| Compound | Space group | Case | Functional | Remark | Result |
|---|---|---|---|---|---|
| Hf(NEtMe)4 adsorbed on fluorinated β-Ga2O3(010), with 2.9 terminal F and 8.7 bridging F per nm² | - | coverage 0.49 × 10¹⁴ cm⁻², molecular state | ωB97M-V//r2SCAN+rVV10 | not checked against measurements; the surface is metastable, as it has a lower form; a bond of the surface opens | adsorption energy (negative if bound) -3.87 eV |
| a shorted capacitor of tetragonal (P4mm) PbTiO3 (001) between Ag(001) electrodes | - | 16 cation planes thick, ending in TiO2 below and PbO above, fcc Ag strained to fit the film, abrupt single-domain model, polarized toward the top interface | r2SCAN+rVV10 | not checked against measurements; the electrode is strained by up to 5.0%; a band edge is near the Fermi level in r2SCAN+rVV10, so carriers may spill into the film | out-of-plane zero-field polarization of the structure in the film's middle 76.8 μC/cm² |
| the reaction Ru(hfac)2(CO)2* → Ru(hfac)2(CO)* + CO* on Ru(0001) precovered with 13.2 Al per nm² | - | 1.59 nm² cell, hfac: hexafluoroacetylacetonate | optB88-vdW//rev-vdW-DF2 | the same calculation in rev-vdW-DF2 missed its lab check on clean surfaces' barriers; the surface itself rearranges; an adsorbed state may be short-lived; the search may have missed a lower arrangement of the layer | activation barrier from the adsorbed reactant 0.24 eV |
| pristine Ta-terminated θ-TaN (0001) surface | - | ordered monolayer of the carboxylic acid C7H6O2 (R-COOH → RCOO* + ½ H2, R = phenyl) | optB88-vdW on rev-vdW-DF2 geometries | this kind of calculation missed its lab check; at one density or more, a carboxylate has bent over, and binds through its carbon too; at one density or more, a packing with broken molecules is lower, so the layer may not last; at one density or more, a ring has leant over, and binds through its carbons | packing density with the lowest energy per molecule (out of 3.36, 3.84 and 4.48) 3.84 molecules/nm² |
| the aqueous reaction HOCl + SiH(SiH3)(OSiH3)2 → HCl + SiH(OSiH3)3 | - | undissociated molecules at 1 mol/L in pure water, no explicit solvent | r2SCAN-D4/SMD//B3LYP-D4 | checked against only a few measurements | Gibbs energy of reaction at 25 °C -459.1 kJ/mol |
| reduced-density amorphous InGaZnO4 (ρ = 4.75 g cm⁻³) | - | Ga atom (neighbours O at 1.83, 1.84, 1.89 and 1.92 Å; nearest metal In at 3.09 Å; 4.25 Å from the defect) at an O vacancy with one H 4.1 Å away (charge 0; as H on metal; the missing O was bonded to 1 In and 2 Ga; the metals nearest to the vacant site are In at 1.7 Å, Ga at 2.3 Å, Zn at 2.3 Å, Zn at 3.8 Å and Ga at 3.8 Å) | LAK on r2SCAN geometries | a learned potential made the glass; this form is never the stable one in HSE06 | net s spin on the atom (in its PAW sphere) 0.002 electrons; net p spin on the atom (in its PAW sphere) 0.004 electrons; net d spin on the atom (in its PAW sphere) 0.001 electrons |
| Si0.5Ge0.5(100)-2×1 passivated with one chlorine atom per dimer atom | - | one impact of a neutral 35 eV Ar atom, along the surface normal, aimed 0.1 Å off the midpoint of the widest opening between the top atoms, line of flight 1.85 Å from Ge 1.2 Å down and 0.23 Å from Ge 2.5 Å down from the top, substrate at 0 K | r²SCAN | not checked against measurements; the slab is thin for this impact; one trajectory, not a mean | lasting energy change (of the relaxed slab and whatever left it, at rest, over the untouched slab and the free projectile) 6.97 eV |
| gas-phase ligand exchange between SnCl2 and Ga(CH3)3 to form Sn(CH3)Cl and Ga(CH3)2Cl | - | - | PBE0-D3(BJ)//ωB97X-D3(BJ) | not checked against measurements | reaction enthalpy at 298 K 6.4 kJ/mol |
| amorphous ternary oxide containing gallium and zinc in a mole ratio of 2 to 1 | - | Ga atom (bonded to 4 O; 2.65 Å from the defect) at an O vacancy with one H 2.2 Å away (charge -1; as H on metal; the missing O was bonded to 2 Ga and 1 Zn; the metals nearest to the vacant site are Ga at 1.2 Å, Zn at 1.9 Å, Ga at 2.4 Å, Ga at 2.7 Å and Zn at 3.1 Å) | LAK on r2SCAN geometries | such values missed their lab check; a learned potential made the glass; metals trap two of the electrons | quadrupole coupling C_Q of ⁷¹Ga 19.0 MHz |
| gaseous SO | - | name: sulfur monoxide | binary-encounter-Bethe (BEB) theory on G0W0 levels//ωB97X-D3(BJ) | not checked against measurements | electron energy at the peak of the ionization cross section 80 eV |
| Si DB (3 N back-bonds) with P on the Si site, Si3N4 on polar GaN, near-interface | - | 5.1 Å into amorphous Si3N4 from interface 2 (N face, (000-1), of GaN) | r²SCAN | one site in one model; one charge is only metastable; the glass itself may hold the carrier; the same calculation in HSE06 missed its lab check | transition level above valence band of GaN (+1/0) 0.46 eV; transition level above valence band of GaN (-1/-2) 2.96 eV |
| amorphous SiO2 with 4.1 OH per nm² | - | band of the wag of CH2 bonded to two C (mixed with the C-C stretch of CH bonded to two C and Ru; bend of CH bonded to two C and Ru; one mode per cell) at the reacting site before the step O-H* + O-Ru(EtCp)* → (O)2Ru* + EtCpH (earlier: Ru(EtCp)(dmpd) binds at O-H and loses dmpd as Hdmpd; dmpd = 2,4-dimethylpentadienyl), 1.5 nm² cell | r2SCAN+rVV10 | such values missed their lab check in r2SCAN+rVV10; one small patch, and a learned potential made the glass | harmonic wavenumber 1334 cm-1 |
| H at an interstitial site in amorphous In-Ga oxide (In:Ga = 2:1 at. ratio) | - | sample mean | r2SCAN + transition-state theory | a learned potential made the glass; the activation energy is too high, to judge by measurements | log10 of the defect's diffusivity in cm²/s (charge +1, at 100 °C) -18.5; log10 of the defect's diffusivity in cm²/s (charge +1, at 200 °C) -14.9 |
| clean (10-10) face of GaN | - | reaction CBr4(g) → CBr3* + Br* (dissociative adsorption; CBr3 goes to the Ga atom and Br to the N atom) at two bonded surface atoms (bare Ga and bare N), 1.32 nm² supercell | rev-vdW-DF2//r2SCAN+rVV10 | not checked against measurements | adsorption energy before reaction (negative if bound) -0.97 eV; reaction energy (from the separated reactants to the product) -1.42 eV |
| fluorinated monoclinic ZrO2(-111), with 18.0 F per nm² | - | reaction Zr(SCH3)2* + 2 F* → Zr vacancy + ZrF2(SCH3)2(g) at a top Zr atom (originally bonded to 6 F; already out on the surface, 6.4 Å from its lattice site), in a rebuilt form of the surface, 1.33 nm² cell | ωB97M-V//r2SCAN+rVV10 | not checked against measurements; a state may be metastable; includes a rearrangement of the surface; the surface has many rebuilt forms, and lower ones may exist; the surface is metastable, as it has a lower form | desorption energy of the etch product 3.65 eV |
| gas-phase protolysis Rh(cod)Cp + HBr → Rh(cod)Br + CpH | - | cod: 1,5-cyclooctadiene | transition-state theory with Eckart tunneling on PBE0-D3(BJ)//ωB97X-D3(BJ) | the same calculation in ωB97M-V missed its lab check on rates | log10 of the rate constant in cm³ molecule⁻¹ s⁻¹ (100 °C, high-pressure limit) -20.4; log10 of the rate constant in cm³ molecule⁻¹ s⁻¹ (200 °C, high-pressure limit) -19.0; log10 of the rate constant in cm³ molecule⁻¹ s⁻¹ (300 °C, high-pressure limit) -18.1; log10 of the rate constant in cm³ molecule⁻¹ s⁻¹ (400 °C, high-pressure limit) -17.5 |
| bare Rh(111) | - | ordered monolayer of the alcohol C8H18O (R-OH → RO* + ½ H2, R = octyl), 5.36 molecules per nm², 1 per cell | rev-vdW-DF2 | not checked against measurements | reaction energy per molecule (from the uncoated surface and the gas, negative if favourable) -0.80 eV; reaction energy per area (from the uncoated surface and the gas, negative if favourable) -4.3 eV/nm²; work function of the uncoated surface 5.46 eV |
| dissociation of adsorbed MeCp into cyclo[C(CH2)CHCHCHCH]* and H* on Ir(100) | - | - | harmonic transition-state theory on r2SCAN+rVV10//rev-vdW-DF2 | the same calculation in rev-vdW-DF2 missed its lab check on barriers | log10 of the forward rate constant in s⁻¹ (200 °C) 8.0; log10 of the forward rate constant in s⁻¹ (300 °C) 8.8; log10 of the forward rate constant in s⁻¹ (400 °C) 9.3; log10 of the backward rate constant in s⁻¹ (300 °C, per site at unit coverages) 3.4 |
| C | Fd-3m | Mg on C's site next to N on C's site, charge +1, spin 1, about C3v symmetry | DD-PBE0 on HSE06 geometries | such values missed their lab check; not corrected for spin contamination | zero-field splitting D (spin-spin part only) 2150 MHz; size of the zero-field splitting E (spin-spin part only) 0.00 MHz |
| clean TiN(100) surface | - | one impact of a neutral 35 eV Ar atom, arriving at 90° to the surface plane, directed at a point 0.1 Å from the center of the broadest gap among the uppermost atoms, line of approach 1.40 and 1.58 Å from two top nitrogen atoms, target at 0 K, depths beneath the host's outermost atom, negative toward the vacuum | r2SCAN molecular dynamics | one trajectory, not a mean | kinetic energy of the projectile (at 29.8 fs) 8.23 eV; kinetic energy of the projectile (at 52.6 fs) 0.32 eV; kinetic energy of the projectile (at 117.1 fs) 2.21 eV; kinetic energy of the projectile (at 147.1 fs) 5.89 eV; kinetic energy of the projectile (at 170.1 fs) 6.83 eV; kinetic energy of the projectile (at 192.6 fs) 6.86 eV |
| P vacancy near the interface of HfO2 on InP(001) with In surface termination | - | 8.0 Å into the InP from interface 1, the upper cation-terminated (001) face of InP against HfO2, site bonded to 4 In | TASK | one site in one model; a metastable level in HSE06; the same calculation in HSE06 missed its lab check | transition level above valence band of InP (0/-1) 0.69 eV |
| NH3-mediated water attack that cleaves the Si–O bond of Si(CH3)(OH)2-OSi(OH)3 (a molecular model of a low-κ organosilicate) in aqueous solution | - | associative attack at 1 molar etchant, with 3 more water molecules included explicitly | r2SCAN-D4/SMD//B3LYP-D4 | this method missed its lab check | Gibbs energy barrier at 25 °C (largest rise from the reactants or any minimum reached first) 71.5 kJ/mol; log10 of the Eyring rate per bond in s⁻¹ (25 °C, 1 mol/L of etchant) 0.3 |
| reaction Ti(C6H6)2* → Ti(cyclo[CCHCHCHCHCH])(C6H6)* + H* on Si-terminated C54-TiSi2(111) precovered with 7.7 CH3 per nm² | - | supercell area of 1.82 nm² | harmonic transition-state theory on rev-vdW-DF2 | this method missed its lab check on clean surfaces' barriers; the surface itself rearranges; the layer rearranges into a higher form than its reference, and a lower one may exist; the barrier may be too low, as DFT didn't follow the whole path; may be too fast, as any rise to the separated fragments isn't counted | log10 of the forward rate constant in s⁻¹ (200 °C) -12.1; log10 of the forward rate constant in s⁻¹ (300 °C) -8.0; log10 of the forward rate constant in s⁻¹ (400 °C) -5.1; log10 of the reaction probability per collision from the gas (300 °C, if the layer doesn't block it) -20.5 |
| molybdenum at a Σ5 coincidence-site-lattice symmetric tilt boundary in fcc Cu, (210) plane and [001] tilt axis | - | substitutional at Cu site, 3.5 solute atoms/nm² | LDA | the functionals differ on the solute's moment | magnetic moment of the Mo solute 0.00 μB |